DFT results

According to optB88-vdW//r²SCAN+rVV10, bis(ethylcyclopentadienyl)ruthenium adsorbed on clean Ru(10-10) surface (0.92 nm² of surface per supercell) (remark: not checked against measurements; crowded by its periodic images; its electronic state is in doubt; r2SCAN+rVV10's magnetism here may be an artefact; the adsorbed molecule has a nearly broken bond) has a molecular adsorption energy (negative if bound) of -3.43 eV.
According to rev-vdW-DF2//r²SCAN+rVV10, dichlorobis(cyclopentadienyl)hafnium adsorbed on a full inhibitor layer of butanethiol (bound by BuSH → C4H9S* + ½ H2; 6.1 per nm²) on bare W(110) (1.48 nm² cell) (remark: not checked against measurements) has a molecular adsorption energy (negative if bound) of -0.34 eV.
According to rev-vdW-DF2//r²SCAN+rVV10, (1,3-cyclohexadiene)(p-cymene)ruthenium adsorbed on a full inhibitor layer of aniline (bound by aniline → C6H6N* + ½ H2; 4.5 per nm²) on pristine TiN(100) (1.78 nm² of surface per supercell) (remark: not checked against measurements) has a molecular adsorption energy (negative if bound) of -0.55 eV.
At the optB88-vdW//r²SCAN+rVV10 level, H2O adsorbed on a full inhibitor layer of pivalic acid (bound by tBuCOOH + OH* → C5H9O2* + H2O; 3.3 per nm²) on OH-terminated amorphous HfO2 (6.7 OH nm⁻²) (1.19 nm² of surface per supercell) (remark: r2SCAN+rVV10 missed its lab check on layers' densities and losses; includes a rearrangement of the surface; one patch of a glass that a learned potential made) shows a molecular adsorption energy (negative if bound) of -0.86 eV.
According to HSE06-D3(BJ)//r²SCAN+rVV10, H2 adsorbed on amorphous SiO2 with 4.1 OH per nm², carrying the product of O-H* + Ru(acac)2(CO)2 → O-Ru(acac)(CO)2* + Hacac (1.45 nm² of surface per supercell) (remark: not checked against measurements; one patch of a glass that a learned potential made; the precursor's own reaction is doubtful; the slab has a lower form) has a molecular adsorption energy (negative if bound) of -0.69 eV.